With r²SCAN+rVV10, we obtain for a surface Al atom (bonded to 6 Ni and 3 Al, and to O and C of the adsorbate; 0.1 Å above the adsorbate-free surface's top heavy atom; one of 2 alike) beside intact adsorbed Mo(CO)6 on NiAl(110) (clean surface) (areal coverage of 1.08 per square nanometer) (remark: at best metastable, as a reacted form is lower) a shortest bond length Al-Ni of 2.40 Å, a longest bond length Al-Ni of 2.59 Å, a shortest bond length Al-Al of 2.80 Å, a longest bond length Al-Al of 2.99 Å, a bond length Al-O (to the adsorbate) of 1.98 Å and a bond length Al-C (to the adsorbate) of 2.31 Å.